HSE06 on r2SCAN geometries run on amorphous InGaZnO4, In atom (neighbours O at 2.10, 2.10, 2.16, 2.17, 2.21 and 2.45 Å; nearest metal Ga at 3.06 Å; 5.3 Å from the defect) at an O vacancy holding one H (charge 0; as H on metal; the missing O was bonded to 2 In, 1 Ga and 1 Zn; nearest metals In at 1.9 Å, In at 2.1 Å, Zn at 2.2 Å, Ga at 3.3 Å and Ga at 3.4 Å) (remark: not checked against measurements; a learned potential made the glass; it may ionize in a larger cell; this method's Ga and In couplings were 30 to 70% too small in two measured radicals; the isotropic part lacks core polarization; this form is never the stable one in HSE06) finished: isotropic ¹¹⁵In hyperfine coupling = 110 MHz, principal ¹¹⁵In hyperfine value (smallest in size) = 108 MHz, principal ¹¹⁵In hyperfine value (middle in size) = 108 MHz, principal ¹¹⁵In hyperfine value (largest in size) = 113 MHz